{"formula": "strontium oxide (SrO₂)", "sg": "C2/c, No. 15", "case": "+2.25% [010]/[001] shear strain", "xc": "GGA-PBEsol", "remark": "doubtful: the differences between the cells may be largely numerical noise or rounding", "electron band mass [mₑ]": 1.02}
{"formula": "strontium magnesium selenide (SrMg₅Se₆)", "sg": "C2/m, No. 12", "xc": "r²SCAN", "electron band mass [mₑ]": 0.39}
{"formula": "SrAsP", "sg": "Pna21", "xc": "HSE", "remark": "doubtful: two programs disagree under PBEsol", "electron band mass [mₑ]": 0.79}
{"formula": "C₁₆H₆S₆", "sg": "C2/c, No. 15", "case": "under an applied pressure of 1.5 GPa", "xc": "rVV10", "electron band mass [mₑ]": 2.37}